{"compound": "amorphous 2:1:2 indium-gallium-zinc oxide", "system": "H atom (of a hydroxyl; nearest O at 0.968 and 2.36 Å; its O has Zn at 1.96 Å (which has 4 O), Zn at 2.28 Å (5 O), In at 2.53 Å (6 O)) at interstitial H (charge -1; as a hydroxyl; nearest metals Zn at 2.5 Å, In at 2.6 Å, Ga at 2.6 Å, Zn at 2.6 Å and Zn at 2.7 Å)", "method": "LAK on r2SCAN geometries", "remark": "such values missed their lab check, which had only other elements; a learned potential made the glass; it may ionize in a larger cell; metals trap two of the electrons, and in HSE06 such forms are almost never as stable as charge +1", "C_Q (e²qQ/h) of ²H [MHz]": 0.293, "EFG asymmetry parameter η": 0.03}
{"compound": "Pca2₁ HfO₂ with Mg on 6.25% and Ta on 12.5% of the cation sites", "system": "zero external stress, random alloy modelled by one Hf₂₆Ta₄Mg₂O₆₄ SQS", "method": "r2SCAN", "remark": "not checked against measurements", "calculated E_gap (counting any defect levels) [eV]": 3.97}
{"compound": "wurtzite GaN", "space_group": "P63mc", "system": "interstitial Ni, charge +2, spin 1, about C3v symmetry, nucleus: Ga with 4 N at 1.93 to 2.01 Å, 4.07 Å from the atom with the most spin, mean of 3 alike", "method": "HSE06", "CQ(⁶⁹Ga) [MHz]": 22.3, "EFG asymmetry parameter η": 0.10, "site spin magnetisation (Voronoi-cell integration) [electrons]": 0.014, "integrated s spin density inside the atomic PAW sphere [electrons]": 0.004, "site-projected net spin of p character (PAW sphere) [electrons]": 0.011, "d contribution to the site's PAW-sphere spin magnetisation [electrons]": 0.002}
{"compound": "rutile SnO2", "space_group": "P42/mnm", "system": "interstitial Ag", "method": "r2SCAN with HSE06 band edges", "remark": "a lower state may be missing", "ZPL position for hole capture by a center of charge +1 [eV]": 1.43, "Franck-Condon shift dFC for capture of a hole by a center of charge +1 [eV]": 1.02, "mean energy of the phonons coupled to hole capture by a centre of charge +1 [meV]": 33, "classical hole capture barrier from the configuration coordinate diagram (initial charge +1) [eV]": 0.04}
{"compound": "a-Al₂O₃-coated a-InGaZnO₄", "system": "model's only O atom bonded to three Ga in the amorphous InGaZnO4 in a stack", "method": "PBEsol on HSE06 geometries", "remark": "atoms' shifts narrowly missed their lab check; one small model of the interface", "initial-state O 1s core-level shift relative to the mean line inside amorphous InGaZnO₄ [eV]": 0.19}
{"compound": "the reaction CH3C(CH2)CHC(CH3)CH2O* → dmpd* + O* on Ru(10-11)", "system": "dmpd: 2,4-dimethylpentadienyl", "method": "harmonic transition-state theory on optB88-vdW//rev-vdW-DF2", "remark": "the same calculation in rev-vdW-DF2 missed its lab check on barriers", "log10(kf/s⁻¹) at 200 °C": 7.5, "log10(kf/s⁻¹) at 300 °C": 8.6, "log10(kf/s⁻¹) at 400 °C": 9.3, "log10 of the reverse reaction rate per site in s⁻¹ at unit coverages and 300 °C": -2.3}
{"compound": "hydroxylated α-cristobalite SiO₂(101) (single silanols, 4.9 OH/nm²)", "system": "band of the bend of OH bonded to Si (mixed with the Si-O stretch of OH bonded to Si; the lower in wavenumber of 2 such; 2 modes per cell) at the reacting site before the step O-H* + MoOCl4 → O-MoOCl3* + HCl, computational cell 1.6 nm² in area", "method": "PBEsol", "remark": "such values missed their lab check in r2SCAN+rVV10", "ω_harm (intensity-weighted mean) [cm-1]": 923}
{"compound": "HBr on Al-terminated γ-TiAl(110)", "method": "detailed balance with unit sticking on r2SCAN+rVV10//rev-vdW-DF2", "remark": "the same calculation in rev-vdW-DF2 missed its lab check on binding energies; the slab's lower magnetic state isn't used", "desorption rate constant at 200 °C, log10(k/s⁻¹)": 11.6, "desorption rate constant at 300 °C, log10(k/s⁻¹)": 12.0, "desorption rate constant at 400 °C, log10(k/s⁻¹)": 12.3}
{"compound": "gaseous FeCp", "system": "name: (cyclopentadienyl)iron", "method": "B2GP-PLYP-D3(BJ)//ωB97X-D3(BJ)", "remark": "not checked against measurements; a ground state's spin is unsure", "adiabatic electron affinity (AEA) [eV]": 0.65}
{"compound": "the gas-phase ion-pair formation e⁻ + SiCl3(NCO) → SiCl3⁺ + NCO⁻ + e⁻", "method": "ωB97M-V//ωB97X-D3(BJ)", "remark": "not checked against measurements", "reaction threshold energy from thermochemistry at 0 K [eV]": 9.38}
{"compound": "zinc-blende SiGe", "space_group": "F-43m", "system": "vacancy of Ge, an ordered alloy, net spin 0 μB at charge 0 and 1 μB at charge -1", "method": "HISS", "remark": "the same atoms are lower as another defect; a lower electronic state was found; the spin is unsure; such values missed their lab check", "reorganization energy in charge state 0, from the optimized geometry of charge state -1 [eV]": 0.18, "Huang–Rhys factor for lattice relaxation after the charge-state change -1 → 0, evaluated in charge state 0": 17, "effective harmonic phonon energy of the q = 0 potential energy curve in the 0/-1 configuration coordinate diagram [meV]": 11, "reorganization energy in charge state -1, from the optimized geometry of charge state 0 [eV]": 0.24, "Huang–Rhys factor for lattice relaxation after the charge-state change 0 → -1, evaluated in charge state -1": 20, "effective harmonic phonon energy of the q = -1 potential energy curve in the 0/-1 configuration coordinate diagram [meV]": 12}
{"compound": "zircon-type HfSiO₄", "system": "In in an interstitial position, at the lowest point of the migration energy curve", "method": "HSE06", "remark": "a rival form or path lies close; not checked against measurements", "lowest principal elastic dipole moment at charge +3 and EF = Ev (positive sign: defect expands the lattice) [eV]": 20.9, "intermediate principal value of the force dipole tensor (elastic dipole, positive for dilation of the crystal) in the +3 charge state, EF at the valence band top [eV]": 24.9, "P_max(q = +3, EF = E_VBM), largest eigenvalue of the elastic dipole tensor (positive = expansion) [eV]": 37.9}
{"compound": "polar orthorhombic (Pca21) HfO₂ with Sr on 3.12% of the cation sites and compensating vacancies on 1.56% of the O sites", "system": "ε_biax = +3%, (001) film, one Hf₃₁SrO₆₃ SQS, monodomain, axes: 1 long, 3 along P (P = 0 in fluorite)", "method": "r2SCAN+rVV10", "remark": "not checked against measurements", "d33,f along the film normal [pm/V]": -9.91}
{"compound": "near-interface H-decorated C_Si defect in the polar-face SiO₂/4H-SiC stack", "system": "interface 1 (SiO₂ on the silicon face, (0001), of 4H-SiC), 5.8 Å into the 4H-SiC", "method": "HSE06", "remark": "one site in one model", "net spin moment, q = -1 [Bohr magnetons]": 0.00}
{"compound": "nitrided SiO₂/Si(001)", "system": "Si atom (bonded to 3 O at 1.61 to 1.63 Å and 1 Se at 2.22 Å; bonded to the added Se; 1.7 Å into the amorphous SiO2 from the interface) at an N dangling bond (backed by two Si) with Se in place of the N (charge 0; 2.1 Å into the amorphous SiO2 from the interface) in a stack", "method": "r2SCAN ΔSCF on HSE06 geometries", "remark": "atoms' shifts narrowly missed their lab check; one small model of the interface; the frozen core made Si's shifts 12% too large in test molecules", "XPS binding-energy shift of Si 2p from the same atom's defect-free value [eV]": -0.02}
{"compound": "gas-phase reaction MgPh2 → MgPh + Ph", "method": "a collision-limit estimate on r2SCAN-D4//PBE0-D3(BJ)", "remark": "not checked against measurements", "common logarithm of an upper bound on the high-pressure-limit rate constant in s⁻¹ at 200 °C": -11.0, "common logarithm of an upper bound on the high-pressure-limit rate constant in s⁻¹ at 300 °C": -5.8, "common logarithm of an upper bound on the high-pressure-limit rate constant in s⁻¹ at 400 °C": -2.1}